Relaxed structures from a DFT study of an As vacancy near the interface of pseudomorphic Al0.25Ga0.75As on GaAs(001)

They can include metastable forms and reference structures, such as a clean host or a free molecule. Learned potentials proposed many of the starting structures, and made any amorphous part.

A periodic cell (Al12As95Ga84, net moment 1 μB), relaxed in r2SCAN:
191
Lattice="11.3359 0 0 0 11.3359 0 0 0 34.0223" pbc="T T T"
As 1.401 1.429 0.717
As 7.072 1.424 0.707
As 4.242 4.265 0.71
As 9.911 4.265 0.708
As 1.405 7.093 0.707
As 7.072 7.093 0.713
As 4.245 9.931 0.709
As 9.91 9.933 0.71
Ga 2.824 0.01 2.132
Ga 8.489 0.013 2.135
Ga 5.655 2.844 2.13
Ga 11.317 2.853 2.142
Ga 2.821 5.681 2.135
Ga 8.492 5.678 2.135
Ga 5.656 8.515 2.138
Ga 11.327 8.515 2.13
As 4.238 1.431 3.551
As 9.894 1.435 3.559
As 1.398 4.277 3.56
As 7.068 4.263 3.55
As 4.232 7.102 3.558
As 9.908 7.102 3.55
As 1.402 9.934 3.551
As 7.067 9.94 3.558
Ga 5.649 0.02 4.984
Ga 11.325 0.023 4.968
Ga 2.812 2.846 4.967
Ga 8.467 2.847 4.986
Ga 5.649 5.679 4.968
Ga 11.323 5.703 4.987
Ga 2.814 8.522 4.982
Ga 8.491 8.521 4.967
As 1.405 1.43 6.391
As 7.041 1.44 6.425
As 4.225 4.263 6.383
As 9.904 4.266 6.382
As 1.395 7.131 6.425
As 7.065 7.105 6.375
As 4.221 9.95 6.405
As 9.907 9.945 6.383
Ga 2.808 0.026 7.848
Ga 8.495 0.015 7.808
Ga 11.32 2.85 7.802
Ga 2.819 5.676 7.807
Ga 8.483 5.687 7.785
Ga 5.648 8.522 7.793
Ga 5.586 2.845 7.852
Ga 11.325 8.585 7.853
As 9.918 1.434 9.225
As 1.401 4.253 9.224
As 7.053 4.273 9.195
As 4.229 7.109 9.21
As 9.897 7.117 9.195
As 7.061 9.941 9.21
As 4.129 1.467 9.329
As 1.367 10.042 9.33
Ga 5.662 0.054 10.613
Ga 8.49 2.868 10.587
Ga 5.651 5.682 10.614
Ga 11.302 5.68 10.587
Ga 2.78 8.508 10.613
Ga 8.489 8.52 10.614
Ga 0.001 0.211 10.863
Ga 2.625 2.834 10.86
As 7.122 1.41 12.028
As 9.993 4.177 11.995
As 4.259 4.257 12.038
As 1.424 7.048 12.028
As 7.124 7.046 12.021
As 4.288 9.882 11.995
As 9.913 9.911 12.039
Ga 0.344 2.487 12.869
Ga 5.706 2.838 13.404
Ga 8.567 5.602 13.429
Ga 11.332 8.463 13.404
Ga 2.844 5.631 13.471
Ga 5.716 8.453 13.459
Ga 8.538 11.326 13.472
Ga 3.071 11.098 13.666
As 10.08 1.444 14.692
As 1.391 4.087 14.691
As 7.123 4.222 14.846
As 9.946 7.047 14.846
As 4.3 1.437 14.87
As 4.273 7.06 14.86
As 1.398 9.868 14.871
As 7.111 9.895 14.86
Ga 11.33 0.023 16.238
Ga 2.81 2.839 16.242
Ga 8.611 2.795 16.179
Ga 0.038 5.557 16.174
Ga 5.701 5.639 16.265
Ga 2.87 8.457 16.292
Ga 8.53 8.468 16.269
Ga 5.712 11.299 16.288
As 7.157 1.405 17.639
As 1.425 7.008 17.638
As 1.438 1.391 17.675
As 4.271 4.221 17.662
As 9.956 4.217 17.66
As 7.108 7.058 17.683
As 4.272 9.901 17.693
As 9.951 9.902 17.662
Ga 0.026 2.808 19.093
Ga 5.709 2.807 19.066
Ga 2.86 5.638 19.088
Ga 8.534 5.636 19.084
Ga 0.026 8.459 19.065
Ga 5.693 8.476 19.104
Ga 2.85 11.319 19.103
Ga 8.531 11.31 19.088
As 4.282 1.402 20.504
As 9.938 1.397 20.515
As 1.44 4.227 20.515
As 7.11 4.225 20.506
As 4.265 7.063 20.514
As 9.941 7.064 20.506
As 1.435 9.882 20.503
As 7.111 9.9 20.514
Ga 2.862 2.816 21.936
Ga 8.52 2.813 21.94
Al 0.021 5.649 21.927
Al 5.689 5.645 21.924
Ga 2.851 8.481 21.941
Ga 8.525 8.481 21.937
Al 0.019 11.308 21.922
Al 5.688 11.318 21.928
As 1.431 1.393 23.345
As 7.096 7.064 23.35
As 7.095 1.398 23.356
As 4.273 4.241 23.355
As 9.938 4.24 23.351
As 1.426 7.065 23.356
As 4.27 9.908 23.352
As 9.938 9.906 23.355
Ga 0.016 2.818 24.771
Ga 5.682 2.82 24.78
Ga 2.848 5.654 24.778
Ga 8.516 5.654 24.777
Ga 0.013 8.488 24.78
Ga 5.682 8.488 24.775
Ga 2.848 11.322 24.777
Ga 8.515 11.322 24.778
As 4.258 1.409 26.201
As 9.928 1.41 26.198
As 1.427 4.239 26.198
As 7.096 4.241 26.201
As 4.259 7.078 26.2
As 9.926 7.077 26.201
As 1.428 9.909 26.2
As 7.095 9.908 26.2
Ga 2.841 2.826 27.628
Ga 8.51 2.827 27.627
Al 0.008 5.659 27.615
Al 5.676 5.661 27.616
Ga 2.842 8.495 27.628
Ga 8.509 8.494 27.628
Al 0.008 11.329 27.616
Al 5.675 11.328 27.616
As 1.415 1.411 29.042
As 7.083 1.411 29.042
As 4.257 4.253 29.042
As 9.925 4.253 29.042
As 1.415 7.078 29.042
As 7.083 7.079 29.042
As 4.257 9.921 29.043
As 9.925 9.921 29.042
Ga 2.834 0 30.468
Ga 8.503 -0.001 30.467
Ga 0.001 2.833 30.466
Ga 5.668 2.833 30.467
Ga 2.835 5.667 30.467
Ga 8.502 5.668 30.467
Ga 0.001 8.502 30.467
Ga 5.669 8.501 30.467
As 4.245 1.423 31.891
As 9.914 1.422 31.889
As 1.413 4.254 31.889
As 7.081 4.255 31.89
As 4.247 7.09 31.889
As 9.913 7.091 31.89
As 1.413 9.924 31.891
As 7.082 9.922 31.889
Al 5.663 0.005 33.306
Al 11.33 0.008 33.31
Ga 2.826 2.84 33.318
Ga 8.496 2.84 33.314
Al 5.663 5.674 33.309
Al 11.331 5.674 33.306
Ga 2.829 8.508 33.314
Ga 8.496 8.508 33.317

A periodic cell (Al12As95Ga84, net moment 1 μB), relaxed in r2SCAN:
191
Lattice="11.3359 0 0 0 11.3359 0 0 0 34.0223" pbc="T T T"
As 1.406 1.445 0.726
As 7.076 1.439 0.716
As 4.246 4.28 0.719
As 9.915 4.281 0.717
As 1.409 7.108 0.716
As 7.076 7.109 0.722
As 4.249 9.946 0.718
As 9.914 9.948 0.719
Ga 2.83 0.027 2.142
Ga 8.494 0.029 2.143
Ga 5.661 2.86 2.139
Ga 2.826 5.697 2.143
Ga 8.498 5.695 2.143
Ga 5.661 8.531 2.147
Ga 11.332 8.531 2.139
Ga 11.325 2.871 2.151
As 4.244 1.448 3.561
As 9.904 1.45 3.564
As 1.403 4.297 3.571
As 7.074 4.28 3.558
As 4.237 7.119 3.565
As 9.913 7.12 3.56
As 1.408 9.951 3.559
As 7.073 9.956 3.567
Ga 5.656 0.038 4.994
Ga 11.332 0.039 4.977
Ga 2.817 2.864 4.975
Ga 8.481 2.865 4.989
Ga 5.656 5.697 4.974
Ga 11.33 5.727 5.001
Ga 2.821 8.539 4.99
Ga 8.498 8.539 4.978
As 1.41 1.447 6.4
As 7.061 1.456 6.425
As 4.231 4.284 6.389
As 9.911 4.285 6.391
As 7.071 7.122 6.384
As 1.399 7.159 6.44
As 4.225 9.966 6.412
As 9.915 9.963 6.396
Ga 8.507 0.033 7.821
Ga 5.608 2.866 7.84
Ga 11.326 2.868 7.811
Ga 2.824 5.697 7.813
Ga 8.492 5.708 7.794
Ga 5.653 8.539 7.801
Ga 2.811 0.04 7.856
Ga 11.335 8.617 7.879
As 9.926 1.456 9.241
As 1.411 4.268 9.229
As 7.055 4.297 9.199
As 4.229 7.131 9.22
As 9.909 7.131 9.209
As 7.072 9.953 9.218
As 4.167 1.476 9.305
As 1.366 10.089 9.366
Ga 5.673 0.064 10.619
Ga 8.484 2.888 10.59
Ga 5.654 5.705 10.621
Ga 11.312 5.688 10.6
Ga 2.779 8.531 10.623
Ga 8.5 8.536 10.625
Ga 2.681 2.839 10.816
Ga 0.008 0.285 10.925
As 7.123 1.424 12.036
As 9.984 4.192 12.004
As 4.265 4.272 12.04
As 1.424 7.065 12.037
As 7.127 7.067 12.029
As 4.29 9.899 12.003
As 9.919 9.935 12.049
Ga 0.253 2.45 12.907
Ga 5.705 2.85 13.41
Ga 8.561 5.617 13.438
Ga 11.328 8.479 13.413
Ga 2.832 5.631 13.471
Ga 5.706 8.46 13.466
Ga 8.521 11.324 13.483
Ga 3.064 11.119 13.667
As 10.04 1.438 14.733
As 1.378 4.075 14.681
As 4.298 1.448 14.878
As 7.117 4.236 14.856
As 4.261 7.062 14.864
As 9.944 7.058 14.854
As 1.396 9.883 14.878
As 7.099 9.897 14.873
Ga 2.803 2.845 16.245
Ga 8.588 2.808 16.205
Ga 0.033 5.556 16.173
Ga 11.326 0.026 16.256
Ga 5.692 5.649 16.273
Ga 2.863 8.464 16.298
Ga 8.526 8.474 16.279
Ga 5.703 11.307 16.298
As 1.418 7.011 17.641
As 1.433 1.401 17.685
As 7.143 1.411 17.657
As 4.261 4.229 17.669
As 9.95 4.226 17.67
As 7.102 7.065 17.692
As 4.264 9.908 17.701
As 9.944 9.906 17.676
Ga 0.02 2.817 19.103
Ga 5.697 2.816 19.078
Ga 2.853 5.647 19.095
Ga 8.528 5.645 19.094
Ga 0.02 8.462 19.073
Ga 5.688 8.485 19.113
Ga 2.844 11.326 19.112
Ga 8.525 11.318 19.1
As 4.274 1.41 20.516
As 9.934 1.406 20.524
As 1.436 4.237 20.524
As 7.103 4.233 20.514
As 4.26 7.071 20.522
As 9.935 7.071 20.517
As 1.429 9.888 20.511
As 7.105 9.908 20.525
Ga 2.856 2.825 21.947
Ga 8.515 2.822 21.949
Al 0.017 5.658 21.937
Al 5.685 5.655 21.932
Ga 2.847 8.49 21.95
Ga 8.521 8.49 21.947
Al 0.015 11.316 21.931
Al 5.684 11.328 21.938
As 1.427 1.402 23.355
As 7.092 1.407 23.365
As 9.934 4.25 23.361
As 4.269 4.25 23.364
As 1.423 7.075 23.365
As 7.093 7.074 23.359
As 4.266 9.917 23.361
As 9.935 9.916 23.364
Ga 0.013 2.828 24.781
Ga 5.679 2.831 24.789
Ga 2.846 5.665 24.787
Ga 8.513 5.665 24.786
Ga 0.011 8.498 24.789
Ga 5.679 8.498 24.784
Ga 2.845 11.332 24.786
Ga 8.513 11.332 24.787
As 4.256 1.42 26.209
As 9.926 1.42 26.208
As 1.425 4.249 26.207
As 7.094 4.252 26.21
As 4.257 7.088 26.209
As 9.924 7.088 26.21
As 1.426 9.92 26.21
As 7.093 9.918 26.209
Al 0.008 0.005 27.625
Al 5.675 0.004 27.625
Ga 2.84 2.838 27.637
Ga 8.51 2.838 27.637
Al 0.007 5.671 27.624
Al 5.675 5.673 27.625
Ga 2.841 8.507 27.637
Ga 8.509 8.506 27.637
As 1.415 1.423 29.052
As 7.084 1.423 29.051
As 4.258 4.265 29.051
As 9.926 4.265 29.051
As 1.415 7.091 29.051
As 7.083 7.091 29.052
As 4.258 9.933 29.052
As 9.926 9.933 29.051
Ga 2.836 0.013 30.477
Ga 8.505 0.013 30.476
Ga 0.003 2.846 30.476
Ga 5.67 2.847 30.476
Ga 2.837 5.68 30.476
Ga 8.504 5.681 30.476
Ga 0.002 8.515 30.476
Ga 5.67 8.514 30.476
As 4.247 1.436 31.899
As 9.917 1.436 31.898
As 1.416 4.268 31.898
As 7.083 4.268 31.898
As 4.249 7.103 31.898
As 9.916 7.104 31.898
As 1.416 9.938 31.9
As 7.084 9.935 31.898
Al 5.667 0.02 33.315
Al 11.334 0.024 33.32
Ga 2.83 2.855 33.326
Ga 8.5 2.855 33.323
Al 5.666 5.689 33.318
Al 11.334 5.689 33.314
Ga 2.833 8.522 33.324
Ga 8.499 8.523 33.325

A periodic cell (Al12As95Ga84, charge +1), relaxed in r2SCAN:
191
Lattice="11.3359 0 0 0 11.3359 0 0 0 34.0223" pbc="T T T"
As 1.391 1.419 0.715
As 7.065 1.419 0.704
As 4.235 4.259 0.709
As 9.901 4.258 0.706
As 1.397 7.087 0.704
As 7.063 7.086 0.711
As 4.235 9.924 0.707
As 9.902 9.926 0.708
Ga 8.477 0.003 2.123
Ga 5.647 2.835 2.121
Ga 11.303 2.837 2.129
Ga 2.81 5.674 2.124
Ga 8.477 5.666 2.125
Ga 5.642 8.502 2.127
Ga 11.315 8.503 2.12
Ga 2.812 11.335 2.124
As 4.228 1.419 3.543
As 1.39 4.256 3.543
As 9.895 7.086 3.542
As 1.391 9.918 3.548
As 7.056 9.926 3.546
As 9.875 1.426 3.557
As 7.054 4.253 3.551
As 4.221 7.089 3.555
Ga 11.308 0.009 4.946
Ga 8.469 8.499 4.946
Ga 5.635 0.001 4.961
Ga 2.809 2.839 4.951
Ga 8.446 2.833 4.983
Ga 5.633 5.664 4.964
Ga 11.302 5.665 4.955
Ga 2.801 8.504 4.972
As 1.393 1.42 6.369
As 6.997 1.433 6.422
As 4.214 4.246 6.393
As 9.886 4.25 6.381
As 1.391 7.065 6.391
As 7.05 7.088 6.373
As 4.216 9.933 6.393
As 9.884 9.929 6.361
Ga 2.83 0.052 7.804
Ga 0.007 2.859 7.775
Ga 2.805 5.641 7.824
Ga 8.457 5.664 7.782
Ga 5.635 8.504 7.785
Ga 11.285 8.49 7.757
Ga 8.443 11.326 7.764
Ga 5.547 2.826 7.883
As 9.872 1.458 9.171
As 7.05 4.243 9.214
As 4.227 7.083 9.211
As 9.868 7.104 9.187
As 1.433 9.897 9.181
As 7.033 9.938 9.209
As 1.385 4.226 9.263
As 4.062 1.47 9.379
Ga 11.065 11.093 10.362
Ga 5.632 0.053 10.608
Ga 8.481 2.86 10.643
Ga 5.618 5.638 10.62
Ga 11.284 5.687 10.579
Ga 2.803 8.464 10.643
Ga 8.435 8.487 10.602
Ga 2.469 2.763 10.983
As 7.087 1.416 12.037
As 4.198 4.22 12.047
As 9.972 4.226 12.02
As 1.414 7.04 12.036
As 7.077 7.041 12.031
As 4.269 9.9 12.006
As 9.883 9.883 12.061
Ga 0.375 2.776 13.097
Ga 5.687 2.862 13.427
Ga 0.028 8.467 13.428
Ga 8.544 0.056 13.468
Ga 8.545 5.645 13.45
Ga 2.883 5.681 13.488
Ga 5.72 8.496 13.469
Ga 3.066 11.147 13.67
As 10.114 1.485 14.69
As 1.448 4.227 14.819
As 4.301 1.46 14.896
As 7.117 4.248 14.855
As 4.295 7.104 14.879
As 9.937 7.086 14.859
As 1.405 9.903 14.875
As 7.134 9.937 14.857
Ga 8.62 2.835 16.189
Ga 0.024 5.647 16.25
Ga 0.009 0.05 16.256
Ga 2.837 2.86 16.299
Ga 5.709 5.669 16.288
Ga 2.88 8.496 16.309
Ga 8.533 8.509 16.289
Ga 5.728 11.33 16.305
As 7.173 1.438 17.647
As 1.442 1.418 17.697
As 9.956 4.25 17.68
As 4.287 4.257 17.693
As 1.438 7.069 17.677
As 7.116 7.09 17.697
As 4.285 9.932 17.703
As 9.957 9.94 17.675
Ga 2.862 0.01 19.123
Ga 8.537 0.006 19.108
Ga 0.028 2.837 19.116
Ga 5.726 2.838 19.089
Ga 2.865 5.67 19.116
Ga 8.534 5.668 19.109
Ga 0.031 8.508 19.098
Ga 5.699 8.503 19.123
As 4.293 1.43 20.514
As 9.942 1.425 20.531
As 1.445 4.254 20.529
As 7.119 4.253 20.525
As 4.272 7.093 20.532
As 9.947 7.095 20.518
As 1.445 9.918 20.525
As 7.118 9.927 20.525
Al 0.023 0.001 21.942
Al 5.693 0.005 21.942
Al 0.023 5.675 21.942
Al 5.692 5.669 21.942
Ga 2.867 2.839 21.951
Ga 8.525 2.837 21.962
Ga 2.855 8.506 21.962
Ga 8.527 8.505 21.954
As 1.437 1.418 23.358
As 7.099 1.418 23.367
As 4.276 4.261 23.366
As 9.943 4.264 23.364
As 1.43 7.086 23.367
As 7.1 7.086 23.362
As 4.275 9.931 23.364
As 9.943 9.928 23.365
Ga 2.849 0.004 24.789
Ga 8.517 0.003 24.79
Ga 0.018 2.837 24.785
Ga 5.682 2.837 24.792
Ga 2.848 5.671 24.79
Ga 8.516 5.672 24.79
Ga 0.014 8.505 24.792
Ga 5.683 8.505 24.788
As 4.259 1.424 26.209
As 9.93 1.425 26.205
As 1.429 4.254 26.208
As 7.097 4.256 26.209
As 4.26 7.093 26.208
As 9.927 7.092 26.209
As 1.429 9.924 26.208
As 7.096 9.923 26.208
Al 0.005 0.003 27.622
Al 5.673 0.002 27.623
Ga 2.839 2.837 27.635
Ga 8.508 2.837 27.634
Al 0.005 5.67 27.622
Al 5.673 5.671 27.623
Ga 2.839 8.505 27.635
Ga 8.507 8.505 27.635
As 1.413 1.418 29.047
As 7.081 1.418 29.047
As 4.255 4.26 29.047
As 9.924 4.26 29.047
As 1.413 7.086 29.047
As 7.081 7.086 29.047
As 4.255 9.929 29.048
As 9.924 9.929 29.046
Ga 2.829 0.003 30.468
Ga 8.498 0.002 30.468
Ga 5.663 2.836 30.469
Ga 11.332 2.836 30.467
Ga 2.829 5.67 30.468
Ga 8.497 5.671 30.467
Ga 5.664 8.504 30.468
Ga 11.331 8.505 30.468
As 4.239 1.423 31.893
As 9.91 1.422 31.89
As 1.408 4.254 31.891
As 7.076 4.255 31.89
As 4.242 7.09 31.89
As 9.908 7.091 31.891
As 1.408 9.924 31.89
As 7.077 9.922 31.891
Al 5.654 0.001 33.303
Al 11.322 0.002 33.304
Ga 2.817 2.836 33.315
Ga 8.488 2.836 33.307
Al 5.654 5.67 33.304
Al 11.321 5.67 33.303
Ga 2.82 8.504 33.307
Ga 8.487 8.504 33.312

A periodic cell (Al12As95Ga84, charge +1), relaxed in r2SCAN:
191
Lattice="11.3359 0 0 0 11.3359 0 0 0 34.0223" pbc="T T T"
As 1.415 1.416 0.702
As 7.082 1.416 0.698
As 4.253 4.254 0.701
As 9.921 4.253 0.701
As 1.415 7.083 0.698
As 7.083 7.083 0.702
As 4.252 9.922 0.701
As 9.92 9.921 0.701
Ga 2.833 0.001 2.115
Ga 8.498 -0.001 2.111
Ga 0 2.834 2.115
Ga 5.671 2.836 2.111
Ga 2.835 5.672 2.111
Ga 8.502 5.668 2.114
Ga 5.667 8.503 2.114
Ga 11.335 8.499 2.111
As 4.256 1.419 3.535
As 9.914 1.415 3.535
As 1.418 4.257 3.535
As 7.085 4.252 3.539
As 4.251 7.086 3.539
As 9.919 7.084 3.539
As 1.415 9.915 3.535
As 7.083 9.92 3.539
Ga 5.665 -0.001 4.948
Ga 2.845 2.846 4.938
Ga 8.505 2.836 4.947
Ga 5.673 5.674 4.947
Ga 11.334 5.666 4.948
Ga 2.835 8.505 4.947
Ga 8.496 8.497 4.947
Ga 11.324 11.325 4.939
As 1.417 1.418 6.339
As 7.085 1.417 6.373
As 4.257 4.258 6.375
As 9.919 4.251 6.376
As 1.417 7.086 6.373
As 7.085 7.085 6.377
As 4.25 9.92 6.376
As 9.912 9.913 6.376
Ga 2.818 0.016 7.753
Ga 0.015 2.819 7.753
Ga 5.69 2.856 7.784
Ga 2.855 5.691 7.784
Ga 8.501 5.669 7.789
Ga 5.668 8.502 7.789
Ga 11.315 8.481 7.785
Ga 8.48 11.315 7.785
As 4.265 1.387 9.195
As 9.905 1.448 9.196
As 1.386 4.266 9.195
As 7.102 4.253 9.226
As 4.252 7.103 9.226
As 9.918 7.068 9.226
As 1.447 9.906 9.196
As 7.067 9.918 9.226
Ga 3.058 3.059 10.431
Ga 11.114 11.115 10.436
Ga 5.694 5.694 10.621
Ga 8.476 8.477 10.621
Ga 8.517 2.852 10.671
Ga 11.318 5.653 10.671
Ga 2.851 8.517 10.671
Ga 5.653 11.319 10.671
As 7.085 1.417 12.046
As 1.416 7.085 12.046
As 10.052 4.118 12.092
As 4.282 4.283 12.087
As 7.085 7.085 12.071
As 9.888 9.888 12.087
As 4.117 10.052 12.092
Ga 2.529 0.304 13.376
Ga 0.305 2.528 13.375
Ga 8.496 0.027 13.491
Ga 5.673 2.807 13.49
Ga 8.559 5.611 13.461
Ga 2.806 5.674 13.49
Ga 0.026 8.497 13.49
Ga 5.61 8.559 13.461
As 4.196 1.421 14.851
As 9.972 1.415 14.85
As 1.42 4.196 14.85
As 7.093 4.248 14.868
As 4.248 7.094 14.868
As 9.92 7.077 14.868
As 7.077 9.921 14.868
As 1.414 9.972 14.851
Ga 8.528 2.837 16.275
Ga 2.855 2.856 16.314
Ga 11.333 5.641 16.271
Ga 5.673 5.674 16.29
Ga 2.836 8.529 16.275
Ga 8.495 8.496 16.294
Ga 5.641 11.334 16.271
Ga 11.314 11.315 16.31
As 1.415 1.416 17.697
As 7.083 1.416 17.671
As 9.925 4.248 17.703
As 4.266 4.267 17.715
As 1.415 7.083 17.671
As 7.083 7.084 17.706
As 4.247 9.926 17.703
As 9.906 9.907 17.716
Ga 2.826 0.008 19.124
Ga 8.487 0 19.118
Ga 0.007 2.827 19.124
Ga 5.681 2.835 19.118
Ga 2.834 5.682 19.118
Ga 8.504 5.666 19.124
Ga -0.001 8.488 19.118
Ga 5.665 8.505 19.124
As 4.254 1.422 20.532
As 9.91 1.417 20.532
As 7.091 4.247 20.54
As 1.421 4.255 20.532
As 4.246 7.092 20.54
As 9.918 7.083 20.54
As 1.417 9.911 20.532
As 7.082 9.919 20.54
Al 5.667 5.668 21.949
Al 11.332 11.333 21.944
Al 5.664 0.002 21.953
Ga 2.837 2.838 21.959
Ga 8.505 2.832 21.968
Al 0.002 5.665 21.953
Ga 2.832 8.506 21.968
Ga 8.502 8.502 21.964
As 1.412 1.413 23.364
As 7.08 1.413 23.373
As 4.256 4.257 23.372
As 9.925 4.254 23.375
As 1.412 7.081 23.373
As 7.08 7.081 23.371
As 4.253 9.925 23.375
As 9.923 9.924 23.372
Ga 2.831 0.003 24.792
Ga 8.501 0 24.794
Ga 0.002 2.832 24.792
Ga 5.668 2.835 24.794
Ga 2.834 5.668 24.794
Ga 8.502 5.668 24.793
Ga -0.001 8.502 24.794
Ga 5.667 8.502 24.793
As 4.248 1.419 26.211
As 9.918 1.418 26.211
As 1.419 4.249 26.211
As 7.086 4.25 26.212
As 4.249 7.087 26.212
As 9.917 7.087 26.212
As 1.417 9.919 26.211
As 7.086 9.918 26.212
Al -0.001 0 27.623
Al 5.667 0.001 27.622
Ga 2.834 2.835 27.635
Ga 8.502 2.834 27.634
Al 0 5.668 27.622
Al 5.668 5.669 27.623
Ga 2.833 8.503 27.634
Ga 8.501 8.502 27.634
As 1.413 1.413 29.047
As 7.08 1.413 29.047
As 4.255 4.256 29.048
As 9.923 4.255 29.047
As 1.413 7.081 29.047
As 7.08 7.081 29.047
As 4.254 9.924 29.047
As 9.922 9.923 29.048
Ga 2.833 0.001 30.464
Ga 8.501 0 30.464
Ga 0 2.834 30.464
Ga 5.668 2.835 30.464
Ga 2.834 5.669 30.464
Ga 8.502 5.668 30.464
Ga -0.001 8.502 30.464
Ga 5.667 8.502 30.464
As 4.249 1.418 31.887
As 9.919 1.417 31.887
As 1.417 4.25 31.887
As 7.085 4.251 31.887
As 4.25 7.086 31.887
As 9.918 7.085 31.887
As 1.417 9.919 31.887
As 7.085 9.918 31.887
Al -0.001 0 33.298
Al 5.666 0.001 33.296
Ga 2.834 2.835 33.303
Ga 8.503 2.834 33.301
Al 0 5.667 33.296
Al 5.668 5.669 33.297
Ga 2.833 8.504 33.301
Ga 8.501 8.502 33.302

A periodic cell (Al12As95Ga84, charge +1), relaxed in r2SCAN:
191
Lattice="11.3359 0 0 0 11.3359 0 0 0 34.0223" pbc="T T T"
As 1.4 1.401 0.719
As 7.071 1.404 0.708
As 4.241 4.242 0.713
As 9.907 4.242 0.711
As 1.403 7.072 0.708
As 7.069 7.07 0.715
As 4.241 9.908 0.711
As 9.909 9.91 0.712
Ga 5.655 2.819 2.126
Ga 11.314 2.821 2.131
Ga 8.485 5.65 2.13
Ga 2.818 5.656 2.126
Ga 5.649 8.486 2.13
Ga 11.322 8.486 2.126
Ga 2.82 11.315 2.131
Ga 8.485 11.323 2.126
As 4.238 1.401 3.547
As 1.4 4.239 3.547
As 9.905 7.067 3.548
As 7.066 9.906 3.548
As 9.892 1.404 3.556
As 7.067 4.233 3.556
As 4.232 7.068 3.556
As 1.403 9.893 3.556
Ga 2.82 2.82 4.955
Ga 8.471 2.813 4.98
Ga 5.645 5.645 4.967
Ga 11.315 5.647 4.962
Ga 2.812 8.472 4.98
Ga 8.479 8.48 4.951
Ga 5.647 11.316 4.962
Ga 11.321 11.321 4.951
As 1.402 1.402 6.372
As 7.03 1.407 6.41
As 4.226 4.227 6.395
As 9.904 4.23 6.39
As 1.406 7.031 6.41
As 7.065 7.066 6.378
As 4.23 9.905 6.39
As 9.901 9.902 6.366
Ga 2.839 0.023 7.791
Ga 0.022 2.839 7.791
Ga 8.476 5.646 7.789
Ga 5.645 8.477 7.789
Ga 11.3 8.464 7.768
Ga 8.463 11.301 7.768
Ga 5.595 2.814 7.853
Ga 2.814 5.596 7.853
As 9.882 1.44 9.181
As 7.063 4.232 9.218
As 4.231 7.064 9.218
As 9.899 7.063 9.205
As 1.439 9.883 9.181
As 7.062 9.899 9.205
As 4.145 1.423 9.315
As 1.423 4.146 9.315
Ga 11.091 11.092 10.384
Ga 8.471 2.826 10.646
Ga 5.625 5.625 10.625
Ga 11.332 5.652 10.601
Ga 2.825 8.472 10.646
Ga 8.458 8.458 10.608
Ga 5.651 11.333 10.601
Ga 2.616 2.616 10.958
As 7.059 1.41 12.041
As 4.203 4.204 12.047
As 9.944 4.226 12.021
As 1.409 7.06 12.041
As 7.054 7.056 12.039
As 4.224 9.945 12.021
As 9.879 9.88 12.065
Ga 2.839 0.123 13.383
Ga 0.12 2.841 13.385
Ga 8.497 0.031 13.454
Ga 5.673 2.864 13.459
Ga 2.863 5.674 13.459
Ga 8.52 5.666 13.465
Ga 0.031 8.498 13.454
Ga 5.665 8.521 13.465
As 9.993 1.432 14.799
As 1.431 9.994 14.798
As 4.255 1.451 14.864
As 1.45 4.256 14.864
As 7.102 4.263 14.869
As 4.262 7.102 14.869
As 9.928 7.099 14.862
As 7.098 9.929 14.862
Ga 0.013 0.014 16.272
Ga 2.846 2.847 16.307
Ga 8.546 2.852 16.256
Ga 5.681 5.682 16.291
Ga 11.334 5.675 16.279
Ga 2.851 8.547 16.256
Ga 8.51 8.511 16.293
Ga 5.674 11.335 16.279
As 1.422 1.423 17.699
As 7.11 1.429 17.665
As 4.267 4.268 17.702
As 9.936 4.259 17.697
As 1.428 7.111 17.665
As 7.094 7.095 17.702
As 4.258 9.937 17.697
As 9.934 9.935 17.687
Ga 2.84 0.013 19.124
Ga 8.511 0.011 19.109
Ga 0.012 2.841 19.124
Ga 5.691 2.844 19.109
Ga 2.843 5.692 19.109
Ga 8.511 5.675 19.121
Ga 0.01 8.511 19.109
Ga 5.674 8.511 19.121
As 4.265 1.43 20.526
As 9.921 1.427 20.532
As 1.429 4.266 20.526
As 7.098 4.255 20.535
As 4.254 7.099 20.535
As 9.928 7.097 20.528
As 1.427 9.922 20.532
As 7.096 9.929 20.528
Al 0.004 0.005 21.947
Al 5.675 0.007 21.948
Al 0.006 5.676 21.948
Al 5.672 5.673 21.948
Ga 2.845 2.846 21.956
Ga 8.508 2.838 21.968
Ga 2.838 8.509 21.968
Ga 8.508 8.509 21.96
As 1.419 1.42 23.363
As 7.084 1.417 23.372
As 4.261 4.262 23.371
As 9.929 4.262 23.37
As 1.416 7.085 23.372
As 7.085 7.086 23.367
As 4.261 9.93 23.37
As 9.928 9.928 23.37
Ga 2.835 0.005 24.792
Ga 8.503 0.002 24.796
Ga 0.004 2.836 24.792
Ga 5.669 2.836 24.796
Ga 2.835 5.67 24.796
Ga 8.503 5.671 24.794
Ga 0.001 8.504 24.796
Ga 5.67 8.504 24.794
As 4.249 1.42 26.214
As 9.919 1.42 26.212
As 1.419 4.25 26.214
As 7.087 4.251 26.213
As 4.25 7.088 26.213
As 9.917 7.088 26.214
As 1.419 9.92 26.212
As 7.087 9.918 26.214
Ga 2.831 2.832 27.64
Ga 8.5 2.832 27.639
Al 5.665 5.666 27.628
Al 11.333 5.666 27.627
Ga 2.831 8.501 27.639
Ga 8.499 8.5 27.64
Al 5.665 11.334 27.627
Al 11.333 11.334 27.627
As 1.409 1.41 29.052
As 7.077 1.41 29.052
As 4.251 4.252 29.052
As 9.919 4.252 29.052
As 1.409 7.078 29.052
As 7.077 7.078 29.052
As 4.251 9.92 29.052
As 9.919 9.92 29.051
Ga 5.66 2.827 30.473
Ga 11.329 2.827 30.472
Ga 2.827 5.661 30.473
Ga 8.495 5.662 30.472
Ga 5.661 8.495 30.472
Ga 11.328 8.496 30.472
Ga 2.827 11.33 30.472
Ga 8.495 11.329 30.472
As 4.241 1.41 31.897
As 9.911 1.41 31.895
As 1.41 4.241 31.897
As 7.077 4.243 31.895
As 4.242 7.078 31.895
As 9.909 7.079 31.895
As 1.409 9.912 31.895
As 7.078 9.91 31.895
Ga 2.821 2.822 33.319
Ga 8.491 2.823 33.312
Al 5.656 5.657 33.308
Al 11.324 5.657 33.307
Ga 2.822 8.492 33.312
Ga 8.49 8.49 33.316
Al 5.656 11.325 33.307
Al 11.324 11.325 33.309
